{"formula": "t-ZrO₂ (001) slab in vacuum (P42/nmc, 6 cation layers)", "case": "Miller indices referred to a 3.6 × 3.6 × 5.2 Å cell, clean surface", "xc": "PBEsol on r2SCAN+rVV10 geometries", "remark": "not checked against measurements; it may have no barrier to the lower form; only metastable", "surface energy per unit area (mean of both faces) [J m⁻²]": 1.4, "relative energy ΔE referenced to monoclinic P21/c bulk [meV per cation]": 442.6, "abs. face-to-face vacuum-level offset [eV]": 0.00}
{"formula": "freestanding HfO₂ membrane with (111) faces and 8 cation layers, derived from the centrosymmetric Pbcn polymorph", "case": "Miller indices referred to a 4.9 × 5.7 × 5.2 Å cell, clean surface", "xc": "PBEsol on r2SCAN+rVV10 geometries", "remark": "not checked against measurements; it may have no barrier to the lower form; only metastable", "surface energy per unit area (mean of both faces) [J m⁻²]": 1.4, "relative energy ΔE referenced to monoclinic P21/c bulk [meV per cation]": 390.5, "abs. face-to-face vacuum-level offset [eV]": 0.00}
{"formula": "vacuum-separated Hf₀.₅Zr₀.₅O₂ (010) slab containing 5 cation planes and constructed from the non-centrosymmetric orthorhombic structure (space group Pca2_1)", "case": "Ps along c, interleaved Hf and Zr atomic layers, nothing adsorbed", "xc": "LDA on r2SCAN+rVV10 geometries", "remark": "not checked against measurements; it may have no barrier to the lower form; only metastable", "surface energy per unit area (mean of both faces) [J m⁻²]": 2.2, "relative energy ΔE referenced to monoclinic P21/c bulk [meV per cation]": 756.7, "abs. face-to-face vacuum-level offset [eV]": 0.17}